compound; symmetry; system; theory; remark; result
Zr₄GaSi; I422; -; mBEEF; -; density of states within about 0.4 eV of the Fermi energy 0.822 states/eV per atom
Ba₄Zn₃Ge; Pmm2; neutral vacant Zn site (Vac_Zn) (site 1 of 3), 32-atom cell; r2SCAN+SOC; -; density of states within about 0.4 eV of the Fermi energy 0.870 states/eV per atom
BaZn₂GaP; I4mm; neutral Ga on the Zn site (Ga_Zn), 25-atom cell; WC; -; density of states within about 0.4 eV of the Fermi energy 0.222 states/eV per atom
In2GaAs2Sb; P-3m1; Ge substituting for Ga, 1 in 4; DFT (r2SCAN); -; density of states within about 0.4 eV of the Fermi energy 0.439 states/eV per atom
Ti2GaC; R3m; -; hybrid DFT (HSE06); -; "density of states within about 0.4 eV of the Fermi energy 0.258 states/eV per atom; modulus of rigidity (Hill average) 120.8 GPa; aggregate Young's modulus Y (VRH) 286.7 GPa; elastic stiffness c11 343.6 GPa; elastic stiffness c12 73.69 GPa; elastic stiffness c13 60.12 GPa"
Na₂NiH₄; I4/mmm; neutral vacant Na site (Vac_Na), 35-atom cell; hybrid DFT (HSE06); -; density of states within about 0.4 eV of the Fermi energy 0.108 states/eV per atom
Sc3TiN4; Cmmm; neutral N vacancy (next to 4 Sc and 2 Ti), 32-atom cell; HISS; -; density of states within about 0.4 eV of the Fermi energy 0.184 states/eV per atom
Ca3LaTi4O12; Pm; F substituting for O (site 4 of 8), 1 in 24; hybrid DFT (HSE06); -; density of states within about 0.4 eV of the Fermi energy 0.214 states/eV per atom
SrMg₁₁Pt; P1̄; neutral Pt on the Mg site (Pt_Mg) (next to 8 Mg and 2 Pt), 26-atom cell; DFT (r2SCAN); -; density of states within about 0.4 eV of the Fermi energy 0.465 states/eV per atom
Mg₂Pt₅P₂; P4/mmm; -; DFT (LDA); -; density of states within about 0.4 eV of the Fermi energy 0.264 states/eV per atom
Y5Ge3; P63/mcm; -; HSEsol; -; density of states within about 0.4 eV of the Fermi energy 0.415 states/eV per atom
Mo3VS6Se2; Imm2; -; HSE06+D3(BJ); doubtful; density of states within about 0.4 eV of the Fermi energy 0.190 states/eV per atom
CaMgNi₂In₄; Amm2; -; BEEF-vdW; -; density of states within about 0.4 eV of the Fermi energy 0.437 states/eV per atom
PtNi₂CuAl₄; P4mm; Al-site Cd (Cd_Al) (next to 6 Al and 8 Ni), 1 in 16; r2SCAN+SOC; -; density of states within about 0.4 eV of the Fermi energy 0.344 states/eV per atom
La2Pd2Bi; P4/mbm; neutral Bi vacancy, 30-atom cell; rSCAN; -; density of states within about 0.4 eV of the Fermi energy 0.581 states/eV per atom
NbNiAs; Pnma; -; BLYP; -; density of states within about 0.4 eV of the Fermi energy 0.434 states/eV per atom
YHf₂Rh₃; P4/mmm; neutral vacant Y site (Vac_Y), 24-atom cell; HISS; -; density of states within about 0.4 eV of the Fermi energy 0.442 states/eV per atom
HfTaAl₄; F4̄3m; neutral Al on the Ta site (Al_Ta), 24-atom cell; r2SCAN-L; -; density of states within about 0.4 eV of the Fermi energy 0.455 states/eV per atom
LaFeCN; P4/nmm; Fe-site Ga (Ga_Fe), 1 in 8; r2SCAN-L; -; "density of states within about 0.4 eV of the Fermi energy 0.411 states/eV per atom; spin polarisation of the electronic states near the Fermi level -8.86 %; total spin magnetic moment of the cell 10.95 Bohr magnetons; highest spin moment of any atom 1.914 Bohr magnetons"
Ti5Cu; Cmmm; -; optB88-vdW; -; density of states within about 0.4 eV of the Fermi energy 1.514 states/eV per atom
Pd₅In; R32; -; r2SCAN+rVV10; -; density of states within about 0.4 eV of the Fermi energy 0.898 states/eV per atom
IrNi₃Si₄; R3; Ni-site Co (Co_Ni), 1 in 12; DFT (PBEsol); -; density of states within about 0.4 eV of the Fermi energy 0.297 states/eV per atom
CoPtNi₃; I4mm; neutral Ni on the Pt site (Ni_Pt), 25-atom cell; DFT (r2SCAN); -; "density of states within about 0.4 eV of the Fermi energy 1.162 states/eV per atom; spin polarisation of the electronic states near the Fermi level -71.63 %; total spin magnetic moment of the cell 23.17 Bohr magnetons; highest spin moment of any atom 2.067 Bohr magnetons"
Ti₅Ta; P6̄2m; -; hybrid DFT (HSE06); -; density of states within about 0.4 eV of the Fermi energy 0.967 states/eV per atom
Hf₃Ta₄NbC₈; P2/m; C-site Si (Si_C) (next to 3 Hf, 1 Nb and 2 Ta), 1 in 16; DFT (r2SCAN); -; density of states within about 0.4 eV of the Fermi energy 0.268 states/eV per atom
LiCu₂GaS₄; Fmm2; -; optPBE-vdW; -; density of states within about 0.4 eV of the Fermi energy 0.678 states/eV per atom
YRh₂NiB; P2/m; -; HISS; -; density of states within about 0.4 eV of the Fermi energy 0.075 states/eV per atom
Sr₂Ru₃O₈; C2/m; -; DFT (PBEsol); -; "density of states within about 0.4 eV of the Fermi energy 0.698 states/eV per atom; spin polarisation of the electronic states near the Fermi level -10.61 %; highest spin moment of any atom 0.649 Bohr magnetons"
Hf2Se3; P-31c; neutral Hf interstitial, 40-atom cell; DFT (PBEsol); -; density of states within about 0.4 eV of the Fermi energy 0.487 states/eV per atom
MgScZnIn; F4̄3m; Mg-site Li (Li_Mg), 1 in 8; DFT (PBEsol); -; density of states within about 0.4 eV of the Fermi energy 0.364 states/eV per atom
Ti3VAl2C2; P-3m1; -; hybrid DFT (HSE06); -; density of states within about 0.4 eV of the Fermi energy 0.290 states/eV per atom
TiHf2TaSe8; C2/m; Te substituting for Se (next to 1 Hf and 2 Ta), 1 in 24; DFT (LDA); -; density of states within about 0.4 eV of the Fermi energy 0.388 states/eV per atom